| Crystal | Case | Theory | Remark | Result |
|---|---|---|---|---|
| a-Ga-Zn-O (cation ratio Ga:Zn = 1:5) | Zn atom (neighbours O at 1.88, 1.99 and 2.03 Å; H at 1.63 Å; nearest metal Zn at 2.65 Å; 1.63 Å from the defect) at an O vacancy holding one H (charge +1; as H on metal; the missing O was bonded to 4 Zn; nearest metals Zn at 1.7 Å, Zn at 2.1 Å, Zn at 2.7 Å, Zn at 2.7 Å and Ga at 3.2 Å) | r²SCAN | not checked against measurements; a learned potential made the glass; without the cell's charged background, about 0.2 eV higher per unit of positive charge; with the core hole its sign may differ | Zn 1s BE shift (initial state only) vs. mean Zn BE of the defect-free film 0.52 eV; defect-induced initial-state shift in the Zn 1s binding energy of the same atom 0.65 eV |
| Al3O3N with an amorphous structure | one Ar atom, limiting constriction of one cell, 7 Al/2 N/5 O ring, centered 0.81 Å from the closest atom of the pristine network, d_min(Ar–Al) = 2.39 Å | transition-state theory on r2SCAN+rVV10 | not checked against measurements; a learned potential made the glass; bonds of the glass change; a lower path may be missing; uncertain by an order of magnitude or more; a real film may be far more permeable | base-10 logarithm of the gas permeability of that cell in mol/(m·s·Pa) at 25 °C in the dilute limit -108.2; base-10 logarithm of the gas permeability of that cell in mol/(m·s·Pa) at 200 °C in the dilute limit -73.5; base-10 logarithm of the gas permeability of that cell in mol/(m·s·Pa) at 400 °C in the dilute limit -55.9 |
| gaseous SiCl2(NH2)⁻ | singlet, anion of: amidodichlorosilicon | ωB97X-D3(BJ) | - | min. Si-Cl distance (centre to ligand) 2.206 Å; maximum Si–Cl distance (central atom to ligand) 2.263 Å; Si–N separation 1.776 Å; angle subtended at Si by two Cl atoms 96 °; smallest Cl–Si–N valence angle 95 °; widest Cl–Si–N angle 100 ° |
| C2H2 + O → CHC + OH reaction with all species adsorbed on Ru(10-11) | - | RPBE//rev-vdW-DF2 | not checked against measurements | reaction energy relative to isolated adsorbed species, without coadsorbate interactions 0.40 eV |
| bare NiSi(010), in the setting Pnma, whose b is the shortest axis | C atom (in C8H13Pt; bonded to 3 H and C) of reacted Pt(MeCp)Me3 (split into C8H13Pt (on Si) and CH3 (on Si)), coverage 0.89 per nm² | r2SCAN+rVV10 | the thin slab distorts; the surface is metastable, as it has a lower form; other products may be lower | d_C-H 1.09 Å; bonded C–C distance 1.49 Å; height z (z = 0 at the top heavy atom of the adsorbate-free surface) 4.6 Å |
| methyl-terminated amorphous SiO2 with residual OH (2.8 Si-CH3 and 1.4 OH per nm²), a model of SiOCH | H2 adsorbed on a full inhibitor layer of HCOOH (bound by HCOOH + OH* → CHO2* + H2O; 1.4 per nm²), slab cell with a surface area of 1.45 nm² | r2SCAN+rVV10 | one patch of a glass that a learned potential made; the slab may have a lower form | shift in the slab cell's dipole moment caused by adsorption (positive end towards vacuum counted as positive) 0.00 e Å; ZPVE contribution to the adsorption energy 0.04 eV; entropy change on adsorption (harmonic approximation, 250 °C, 1 bar) -60 J/(mol K) |
| single Cu adatom at a B step (with a triangular microfacet) of fcc Co(111) | - | RPBE | the same calculation in r2SCAN+rVV10 missed its lab check on barriers | E_d on the upper terrace (hop mechanism) 0.054 eV; E_a for hopping along the step foot 0.269 eV; E_a for step descent by hopping (initial state at the upper step edge) 0.492 eV; ES barrier for descent by hopping, E_saddle(step) − E_saddle(terrace) 0.415 eV; energy barrier for an adatom at the upper step edge to descend by exchange with a step-edge atom 0.381 eV; ES barrier for descent by exchange, E_saddle(step) − E_saddle(terrace) 0.304 eV |
| β-Si3N4 (0001) surface with NH2 and NH densities of 6.0 and 6.0 nm⁻², respectively | reaction N-WCl4* + NH3 → N-WCl3(NH2)* + HCl (co-reactant's ligand exchange; following N-H* + WCl5 → N-WCl4* + HCl; the grafted W is bonded to one N of the surface; one surface proton has also moved), lateral cell area of 1.50 nm² | transition-state theory on rev-vdW-DF2//r2SCAN+rVV10 | r2SCAN+rVV10 missed its lab check on barriers; the products lie above the transition state | log10 of the reaction rate per free site in s⁻¹ from the gas at 1 Torr and 100 °C -2.3; log10 of the reaction rate per free site in s⁻¹ from the gas at 1 Torr and 200 °C -1.5; log10 of the reaction rate per free site in s⁻¹ from the gas at 1 Torr and 300 °C -0.9; log10 of the reaction rate per free site in s⁻¹ from the gas at 1 Torr and 400 °C -0.5; log₁₀ of the first-order rate constant for reaction from the adsorbed state, in s⁻¹, at 100 °C -2.3; log₁₀ of the first-order rate constant for reaction from the adsorbed state, in s⁻¹, at 200 °C 0.8 |
| reaction Ni(acac)* → Ni* + acac* on Al/Ni-terminated NiAl(110) precovered with 12.8 Al per nm² | 0.94 nm² cell, acac: acetylacetonate | RPBE//rev-vdW-DF2 | this method puts whole depositions too far uphill; an adsorbed state may be short-lived; the surface itself rearranges | reaction energy relative to isolated adsorbed species, without coadsorbate interactions -0.77 eV |
| fragmentation of an isolated YI2(OH) molecule into YI2⁻ and OH upon electron attachment | - | PBE0-D3(BJ)//ωB97X-D3(BJ) | not checked against measurements | thermochemical reaction threshold ΔE(0 K) 3.89 eV |
| the gas-phase dissociation InCl(NEtMe) → In(NEtMe) + Cl | - | r2SCAN-D4//ωB97X-D3(BJ) | not checked against measurements | ΔE_diss(0 K) 2.64 eV |
| (-111)-oriented β-ZrF4 surface | reaction ZrCl* + 3 F* → Zr vacancy + ZrF3Cl(g) at a top Zr atom (originally bonded to 6 F), A = 1.80 nm² per surface cell | r2SCAN+rVV10 | not checked against measurements | desorption energy of the etching product 2.67 eV |